First-principles data

In$_3$Ga$_2$As$_5$ (space group R3m, No. 160), -1.5% biaxial strain in the (0001) plane
functional: DFT-LDA
calculated band-gap energy: 0.00 eV

Sr$_2$SCl$_2$ (space group R-3m, No. 166)
functional: r²SCANh
calculated band-gap energy: 4.87 eV

MoNi$_2$ (space group P6/mmm, No. 191)
functional: r²SCAN
calculated band-gap energy: 0.00 eV

LaRhAs (space group I41md)
functional: PBEsol+DMFT
calculated band-gap energy: 0.00 eV

InScSeTe$_2$ (space group R-3m, No. 166)
functional: HSE
calculated band-gap energy: 0.68 eV

HfRuNiSi$_2$ (space group I-4m2, No. 119)
functional: DFT-LDA
calculated band-gap energy: 0.00 eV

zinc-blende ZnSe (space group F-43m), +1.5% uniaxial strain along [110]
functional: HSEsol
calculated band-gap energy: 2.21 eV
expt.: unstrained ZnSe (zincblende, F-43m): band gap 2.7 eV (298 K)

chalcopyrite Ga$_2$PAs
functional: PBE0
calculated band-gap energy: 2.64 eV
expt.: GaP0.5As0.5 (alloy, F-43m): band gap 2.05 eV